Computed values

| compound | symmetry | system | theory | remark | largest spin moment on one atom [μB] |
|---|---|---|---|---|---|
| BaCuCrS3 | P21/m | - | GGA-PBEsol | - | 2.720 |
| GdTe₃ | Cmcm | ultrathin sheet, thickness 1 layer | HSE03 | - | 7.098 |
| La3NiAlS7 | P63 | - | GGA-PBEsol | not the ground state | 1.192 |
| FeLiCs₂Cl₆ | Fm3̄m | - | HSE12s | not the ground state | 4.229 |
| TiNaCs₂Br₆ | - | (110) slab, thickness of about 8 Å, with substitution of the outermost Br by Cl | GGA-PBEsol | - | 0.814 |
| HNiOCl | P63mc | (11-20) surface, 6.6 Å film | HSE06 | - | 1.724 |
| Ba2SrCaSe4 | P2/m | As substituting for Se (next to 3 Ba, 2 Ca and 1 Sr), 1 in 24 | HSE06 | doubtful: differences from other cells or methods may come from unequal k-meshes, smearings or other settings | 0.607 |
| Zn₂MnO₃ | Cc | - | r²SCAN | - | 4.116 |
| Co2Ge3O8 | C2/m | (100) surface, 14.3 Å film | HSE06 | - | 2.663 |
| La₂CN₃Cl | Cmmm | tellurium-for-chlorine substitution, substitution level 1/4 | HSE06 | - | 0.178 |
| CuAcTeO₆(112̄0) surface | P312 | 10.4-Å-thick slab | HISS | - | 1.139 |
| spinel ZnGa2O4 | Fd-3m | Re substituting for Ga, 6.25% Re | r²SCAN | doubtful | 1.323 |
| MoI₃ | Pmmn | - | rVV10 | - | 1.829 |
| BiCu₂AgF₈ | I4̄ | - | MS1 | - | 0.768 |
| trirutile Ta₂ZnO₆ | - | carbon-for-oxygen substitution (site 1 of 2), 4.17% C-doped | r²SCAN | doubtful: two programs disagree under PBEsol | 1.020 |
| pyrochlore Ru₂Ca₂O₇ | - | osmium-for-ruthenium substitution, substitution level 1/8 | HSE12s | - | 1.876 |
| FeInBi₂O₆ | R3 | - | OFR2 | - | 3.954 |
| VK₂Cl₃F | Immm | - | LDA+U | not the ground state | 2.742 |
| Rb2SrCaAs2 | P-4m2 | Si substituting for As, 1 in 8 | GGA-PBEsol | doubtful: differences from other cells or methods may come from unequal k-meshes, smearings or other settings | 0.443 |
| MoFr₂OCl₅(100) surface | I4mm | 10.9-Å-thick slab | HSEsol | - | 0.478 |
| V₂CaO₅ | Pmmn | - | vdW-DF-cx | not the ground state | 0.953 |
| Ga₆PdCe | P4/mmm | neutral antisite cerium on the gallium sublattice (next to 5 Ga), 32-atom simulation cell | GGA-PBEsol | - | 0.565 |
| Sr2FeTaO6 | Fm-3m | F substituting for O, 1 in 24 | r²SCAN | not the ground state; doubtful: the run may have ended in a false, metastable or unconverged electronic or spin state | 3.988 |
| CoCaF₄(001) surface | I4₁/a | 10.9-Å-thick slab | GGA-PBEsol | - | 2.547 |